HSE06 hybrid DFT predicts that CsRbAu2SSe in Pm (remark: doubtful: two programs disagree under PBEsol) has an orientationally averaged effective hole mass (harmonic average) of 0.464 m0.

DFT-LDA predicts that AuPS2 in No. 6 has an orientationally averaged effective hole mass (harmonic average) of 0.754 m0.

r2SCAN+D3(BJ) gives F8SiZn2 in No. 12 (remark: doubtful) an orientationally averaged effective hole mass (harmonic average) of 2.478 m0.

BEEF-vdW predicts that Cd2CsO8Ti2Tl3 in No. 81 has an orientationally averaged effective hole mass (harmonic average) of 1.740 m0 and a median optical transition energy of 5.947 eV.

MS2 gives Al2SSi in No. 122 an orientationally averaged effective hole mass (harmonic average) of 0.651 m0.

LMBJ gives Al4S5Se in No. 8 an orientationally averaged effective hole mass (harmonic average) of 0.951 m0.

rVV10 predicts that a sheet of ZrS2 in R-3m (1 layer) has an orientationally averaged effective hole mass (harmonic average) of 0.272 m0.

DFT (PBEsol) predicts that ScPbIO6 in P312 has an orientationally averaged effective hole mass (harmonic average) of 0.636 m0, a Voigt–Reuss–Hill shear modulus of 37.28 GPa, a Young's modulus (Voigt–Reuss–Hill average) of 98.61 GPa, an elastic tensor component C11 of 188.0 GPa and an elastic tensor component C12 of 107.0 GPa.

rVV10 predicts that an atomically thin sheet of Br6GeMn2 in No. 12 (1 ML) has an orientationally averaged effective hole mass (harmonic average) of 0.879 m0 and a largest local magnetic moment (spin contribution) of 4.519 μ_B.

r2SCAN+rVV10 gives Sc4Se3STe2 in Cm an orientationally averaged effective hole mass (harmonic average) of 0.496 m0 and an enthalpy of mixing ΔH_mix from the R3m end members Sc2Se2Te and Sc2S2Te of 5.606 meV per atom.

r2SCAN+D4 gives a sheet of CuTeSeCl in P21/c (1 layer) an orientationally averaged effective hole mass (harmonic average) of 0.804 m0.

mTASK gives MgAg2SiS4 in I-42m an orientationally averaged effective hole mass (harmonic average) of 1.238 m0.